Simulation summary

[RPBE] Bi16Cu4Ni12Co2Mg7Li4 (space group R-3m), (0001) surface plane: H adsorption energy (RPBE) = -0.40 eV
[RPBE] ScNb3C4 (space group Cmmm), (201) surface: H adsorption energy (RPBE) = -0.17 eV, E_ads of OH (RPBE) = 0.07 eV, ΔE_H* − ΔE_OH* from RPBE = -0.24 eV
[RPBE] Pd2Ir5 (space group R-3m), (0001) surface plane: H adsorption energy (RPBE) = -0.22 eV
[RPBE] WNbC (space group P4/nmm), (110) surface plane, slab: large: H adsorption energy (RPBE) = -0.96 eV, S adsorption energy (RPBE) = -2.77 eV, difference in energy of adsorption (H minus S) at the GGA-RPBE level = 1.81 eV
[RPBE] Cu2InS3 (space group Cc), (010) surface: H adsorption energy (RPBE) = -0.41 eV, E_ads of OH (RPBE) = 0.54 eV, ΔE_H* − ΔE_OH* from RPBE = -0.95 eV
[RPBE] Ti5LiN6 (space group C2/m): H adsorption energy (RPBE) = 0.15 eV
[RPBE] Ni5Zn3GaAs (space group Cm) (remark: relaxed again to a volume 9% larger than its try's): H adsorption energy (RPBE) = -0.30 eV
[RPBE] CrAg2S2F (space group P-3m1), (10-12) surface plane: H adsorption energy (RPBE) = 0.69 eV
[RPBE] Cu4La3Si4 (space group Immm), (001) surface plane: H adsorption energy (RPBE) = -0.53 eV
[RPBE] Ca4CN4 (space group P2/m), (11-2) surface plane: H adsorption energy (RPBE) = -0.45 eV
[RPBE] Cu16Ti3O (space group P-3), (0001) surface plane: H adsorption energy (RPBE) = -0.08 eV, Cl adsorption energy (RPBE) = -0.86 eV, difference in energy of adsorption (H minus Cl) at the GGA-RPBE level = 0.78 eV
[RPBE] Pd6Ge2Bi (space group P-62m): H adsorption energy (RPBE) = -0.18 eV
[RPBE] GaMnDy (space group P-62m), (11-20) surface plane: H adsorption energy (RPBE) = -0.85 eV
[RPBE] Al2FeB2 (space group P4/mbm), (201) surface plane: H adsorption energy (RPBE) = -0.25 eV, E_ads of OH (RPBE) = -0.59 eV, ΔE_H* − ΔE_OH* from RPBE = 0.33 eV
[RPBE] AlCo2B2 (space group I41/amd), (110) surface plane: H adsorption energy (RPBE) = -0.28 eV, N adsorption energy (RPBE) = -0.57 eV, difference in energy of adsorption (H minus N) at the GGA-RPBE level = 0.28 eV
[RPBE] Pd14NiCsBS2 (space group P1), (001) surface plane: H adsorption energy (RPBE) = -0.07 eV
[RPBE] Mo12C (space group P4/nmm), (001) surface, slab: large: H adsorption energy (RPBE) = -0.19 eV, E_ads of CO (RPBE) = -1.09 eV, ΔE_H* − ΔE_CO* from RPBE = 0.90 eV
[RPBE] In31IrSb32 (space group Cm) (remark: relaxed again to a volume 9% larger than its try's): H adsorption energy (RPBE) = -0.58 eV, E_ads of CO (RPBE) = -1.71 eV, ΔE_H* − ΔE_CO* from RPBE = 1.13 eV
[RPBE] Au3CuPd (space group C2/m), (001) surface plane, slab: large: H adsorption energy (RPBE) = 0.15 eV, O adsorption energy (RPBE) = 2.06 eV, difference in energy of adsorption (H minus O) at the GGA-RPBE level = -1.91 eV
[RPBE] Pt8Pd4NiSc (space group P-1), (12-1) surface plane: H adsorption energy (RPBE) = -0.50 eV, E_ads of OH (RPBE) = -0.30 eV, ΔE_H* − ΔE_OH* from RPBE = -0.19 eV
[RPBE] Al2Pd5La (space group I4/mmm), (001) surface plane: H adsorption energy (RPBE) = -0.59 eV
[RPBE] Ga5IrReSi (space group C2/m), slab: large: H adsorption energy (RPBE) = -0.59 eV, S adsorption energy (RPBE) = -1.28 eV, difference in energy of adsorption (H minus S) at the GGA-RPBE level = 0.69 eV
[RPBE] Sn3Ni5Li (space group P6322), (10-10) surface plane: H adsorption energy (RPBE) = -0.39 eV, E_ads of OH (RPBE) = -0.21 eV, ΔE_H* − ΔE_OH* from RPBE = -0.17 eV
[RPBE] MgSrSi (space group P4/nmm), (001) surface plane, slab: large: H adsorption energy (RPBE) = 0.30 eV, E_ads of CO (RPBE) = -0.34 eV, ΔE_H* − ΔE_CO* from RPBE = 0.64 eV
[RPBE] Ni12Sb3As2 (space group P2/m), (10-1) surface plane: H adsorption energy (RPBE) = -0.53 eV
[RPBE] Pd3As2P4 (space group Pbca), (100) surface plane: H adsorption energy (RPBE) = -0.35 eV
[RPBE] W2C (space group P-31m), (11-21) surface: H adsorption energy (RPBE) = -0.86 eV
[RPBE] NiCuO2 (space group R-3m), (01-12) surface plane: H adsorption energy (RPBE) = -0.54 eV, E_ads of OH (RPBE) = 1.12 eV, ΔE_H* − ΔE_OH* from RPBE = -1.66 eV
[RPBE] Mg4Pd5Sb4 (space group P-43m), (110) surface: H adsorption energy (RPBE) = -0.07 eV
[RPBE] CaBe2Ge2-type Co2ThP2, (100) surface plane: H adsorption energy (RPBE) = -0.71 eV, N adsorption energy (RPBE) = -0.76 eV, difference in energy of adsorption (H minus N) at the GGA-RPBE level = 0.05 eV
[RPBE] Sn3Au2PtNa3 (space group P-62m), slab: large (remark: relaxed again to a volume 8% larger than its try's): H adsorption energy (RPBE) = 0.12 eV, E_ads of CH3 (RPBE) = 0.98 eV, ΔE_H* − ΔE_CH3* from RPBE = -0.86 eV
[RPBE] Cu2NiSn (space group F-43m), (110) surface: H adsorption energy (RPBE) = -0.24 eV